Computed values

Q: What does r²SCAN ΔSCF on r²SCAN+rVV10 geometries give for a C atom (in C8H11O2Si; bonded to 3 H and O; one of 2 alike) of reacted SiPh(OMe)3 (split into C8H11O2Si (on O) and CH3O (on Si)) on dehydrated amorphous SiO2 surface exposing strained silicon atoms and bearing 1.4 free OH groups per square nanometer (coverage 0.69 per nm²) (remark: not checked against measurements; one small patch, and a learned potential made the glass; the surface is metastable, as it has a lower form; other products may be lower)?
A: The initial-state part of the C 1s shift (relative to C bonded to 3 H and O in gaseous SiPh(OMe)3) is -0.27 eV.

Task: estimate the r²SCAN ΔSCF on r²SCAN+rVV10 geometries result for a C atom (in C5HF6O2; bonded to 3 F and C; one of 2 alike) of reacted hexafluoroacetylacetone (enol) (split into C5HF6O2 (on In and Zn) and H (on O)) on bare a-InGaZnO4 (coverage 0.86 per nm²) (remark: not checked against measurements; one small patch, and a learned potential made the glass; other products may be lower).
Answer: initial-state part of the C 1s shift (relative to C bonded to 3 F and C in gaseous Hhfac, a mean over 2 such atoms) 0.32 eV

Q: What does r²SCAN ΔSCF on r²SCAN+rVV10 geometries give for a C atom (bonded to H and 2 C; one of 2 alike) of intact adsorbed (1,5-cyclooctadiene)(ethylcyclopentadienyl)iridium on clean Ir(111) surface (coverage 0.63 per nm²) (remark: not checked against measurements; partly dissociated, with a bond stretched by over 18%)?
A: The initial-state part of the C 1s shift (relative to C bonded to H, 2 C and Ir in gaseous Ir(EtCp)(cod), a mean over 2 such atoms, after adding the adsorbate-free surface's work function) is 0.99 eV.

Task: estimate the r²SCAN ΔSCF on r²SCAN+rVV10 geometries result for a C atom (in a molecule with no bond to the surface; bonded to O and Mo; one of 6 alike) of intact adsorbed Mo(CO)6 on amorphous HfO2 with 6.7 OH per nm² (coverage 0.84 per nm²) (remark: not checked against measurements; one small patch, and a learned potential made the glass).
Answer: initial-state part of the C 1s shift (relative to C bonded to O and Mo in gaseous hexacarbonylmolybdenum) 0.04 eV

Task: estimate the r²SCAN ΔSCF on r²SCAN+rVV10 geometries result for a C atom (bonded to H, N and C; one of 2 alike) of intact adsorbed pyridine on clean (110)-oriented InP surface (coverage 0.68 per nm²) (remark: not checked against measurements).
Answer: initial-state part of the C 1s shift (relative to C bonded to H, N and C in gaseous pyridine) 1.60 eV